[r²SCAN+rVV10] Cs4Au2BiP [Amm2, orthorhombic]: effective mass of electrons = 0.48 mₑ
[DFT-r2SCAN] Ca2AuP [Fm-3m]: effective mass of electrons = 0.18 mₑ
[r²SCAN+rVV10] C12H12FNO3 [P-1, triclinic]: effective mass of electrons = 4.80 mₑ
[r²SCAN+rVV10] BaSrAg2P2 [P-3m1, trigonal]: effective mass of electrons = 0.83 mₑ